{"formula": "a free-standing (111) film of 5 cation layers cut from polar orthorhombic (Pca21) HfO2", "case": "polar axis c, with 2 × (O replaced by NH) on each face per 45 Å² cell", "xc": "r²SCAN+rVV10", "remark": "not checked against measurements", "fraction of the bulk polar displacement present at the slab centre, along the bulk polar direction [%]": 79, "in-plane cation–anion polar displacement magnitude δ_∥ at the film center [angstrom]": 0.222, "polar cation shift u_⊥ w.r.t. anions (film center, toward the + face) [angstrom]": 0.079}
{"formula": "a free-standing (111) film of 5 cation layers cut from polar orthorhombic (Pca21) ZrO2", "case": "polar axis c, with 1 × (OH⁻ added on the positive face and H⁺ added on the negative face) per 46 Å² cell", "xc": "r²SCAN+rVV10", "remark": "not checked against measurements", "fraction of the bulk polar displacement present at the slab centre, along the bulk polar direction [%]": 103, "in-plane cation–anion polar displacement magnitude δ_∥ at the film center [angstrom]": 0.237, "polar cation shift u_⊥ w.r.t. anions (film center, toward the + face) [angstrom]": 0.181}